formula & symmetry & case & method & remark & result \\
\hline
CdZn4O5 & Imm2, no. 44 & As dopant on an O site (next to 2 Cd and 2 Zn), 1-in-15 replacement & GGA-PBEsol & doubtful: two programs disagree under PBEsol & net spin magnetisation per cell 0.963 μ_B; max. atomic spin moment m_s 0.265 μ_B \\
Hf4Pt4AlInSb2 & I-4, no. 82 & - & r²SCAN & - & V/N 20.8 Å^3/atom \\
Mn3Sn2 & R-3m, no. 166 & (10-11) slab, slab thickness = 8.9 Å & GGA-PBEsol & not the ground state; doubtful: the cells may be in different spin or electronic states, so their differences needn't come from the stated change & magnetic moment per atom 0.14 μB/atom \\
lacunar spinel V4GaS8 & F-43m, no. 216 & (0 0 1) slab, slab thickness = 4.8 Å & GGA-PBEsol & - & electron affinity 5.21 eV \\
Ti2Fe & I4/mmm, no. 139 & (0 0 1) slab, slab thickness = 9.4 Å & EAM (force field) & - & E_surf 1.68 J/m2 \\
Zr5TaCoGa2 & Ama2, no. 40 & far configuration & r2SCAN+SOC & - & density of states N(E) averaged over approximately E_F ± 0.4 eV 0.946 states/eV per atom \\
TaNb9C5 & P3m1, no. 156 & B dopant on a C site (site 2 of 5), 6.67% B doping & HSE06 & - & density of states N(E) averaged over approximately E_F ± 0.4 eV 0.282 states/eV per atom \\
Ba3MnN3 & P63/m, no. 176 & - & r²SCAN & - & calculated VBM–CBM gap 0.00 eV \\
Sr2PdAl & R3m, no. 160 & (11-20) slab, slab thickness = 17.4 Å & r2SCAN+SOC & - & work function Φ 2.89 eV \\
SrGa2O4 & Ama2, no. 40 & N dopant on an O site (site 1 of 3), 1-in-24 replacement & SevenNet-l3i5 (machine-learned potential) & - & energy of substitution 4.79 eV \\
Ba2NbN3 & C2/c & - & r²SCAN & - & calculated largest energy gap near the Fermi level 2.323 eV; calculated E_gap (HOMO-LUMO) 2.323 eV \\
BaMgS2O8 & R-3, no. 148 & vanadium dopant on a S site, 25% V doping & GGA-PBEsol & - & net spin magnetisation per cell 1 μ_B; max. atomic spin moment m_s 0.261 μ_B \\
L1₂-ordered Pd3Ag & - & (1 1 1) slab, slab thickness = 9.0 Å & vdW-DF-cx & - & work function Φ 5.17 eV \\
CoPt4Ni4 & I4/mmm, no. 139 & - & EAM (force field) & - & V/N 12.4 Å^3/atom \\
SnSO5 & C2/c, no. 15 & - & PBEsol+D3(BJ) & doubtful: it includes the strain energy of another functional's geometry & ΔH_f -1.53 eV atom⁻¹ \\
In5As4Sb & Imm2, no. 44 & - & r²SCAN & - & calculated VBM–CBM gap 0.00 eV \\
Hf3ZrNb2N6 & P-6m2, no. 187 & - & r²SCAN & - & unit-cell edge length a 3.084 Å; c 16.52 Å \\
LaYCN2O2 & P3m1, no. 156 & neutral La-site vacancy, 28-atom supercell & HSE06 & - & calculated largest energy gap near the Fermi level 2.800 eV; calculated E_gap (HOMO-LUMO) 0.285 eV; net spin magnetisation per cell 3 μ_B; max. atomic spin moment m_s 0.669 μ_B \\
TiTa2Nb5 & I4/mmm, no. 139 & neutral Ti on the Nb site (next to 8 Nb), 32-atom supercell & TASK & - & density of states N(E) averaged over approximately E_F ± 0.4 eV 1.413 states/eV per atom \\
CaAuSb & P63mc, no. 186 & (11-20) slab, slab thickness = 4.6 Å & HSE06 & - & calculated VBM–CBM gap 0.68 eV \\
Sr3MnNi2O9 & P-3m1, no. 164 & - & GGA-PBEsol & doubtful & ΔH_f -1.84 eV atom⁻¹ \\
Ti2MoFe & P4/mmm & (110) surface, 8.5 Å film & r²SCAN & - & E_surf 2.61 J/m2 \\
W2Mo3Se10 & Cm, no. 8 & 2D slab, 1L & r2SCAN+D3(BJ) & - & ΔH_f -0.61 eV atom⁻¹ \\
SrRuP & P4/nmm & (100) surface, 8.0 Å film & HSE06 & - & calculated VBM–CBM gap 0.00 eV \\
ZrGa2Al & I-4m2, no. 119 & - & r2SCAN+SOC & - & density of states N(E) averaged over approximately E_F ± 0.2 eV 0.273 states/eV per atom; average v_F 7.526 10⁵ m/s \\
Ag2CuAlSe4 & I-4, no. 82 & neutral Se on the Ag site (site 1 of 2), 32-atom supercell & SOGGA & - & density of states N(E) averaged over approximately E_F ± 0.4 eV 0.553 states/eV per atom \\
Pt5In2Ga & Pbam, no. 55 & - & r²SCAN & - & calculated density 16.28 g/cm³; avg. NN distance r_NN 2.665 Å; unit-cell edge length a 5.610 Å; b lattice parameter 11.15 Å; c 4.157 Å; mean separation ⟨d⟩ between gallium and its 12 closest neighbors 2.829 Å \\
Mg2Zn4SSe5 & P3m1, no. 156 & - & LDA & doubtful: it includes the strain energy of another functional's geometry & ΔH_f -0.86 eV atom⁻¹ \\
Ca4Mg & P-421c, no. 114 & - & vdW-DF2 & - & density of states N(E) averaged over approximately E_F ± 0.2 eV 1.339 states/eV per atom \\
CuAuF5 & C2/c, no. 15 & Cr dopant on a Cu site, 1-in-4 replacement & r2SCAN+rVV10 & - & energy of substitution -4.24 eV \\
Fe8Co2Si & C2/m, no. 12 & (1 0 0) slab, slab thickness = 6.9 Å & HISS & - & work function Φ 4.16 eV \\
Pt2NiAgCu8 & P2/m & neutral Ni-on-Pt antisite, 24-atom cell, from the pure elements & PET-OMat-S (machine-learned potential) & - & formation enthalpy 0.67 eV \\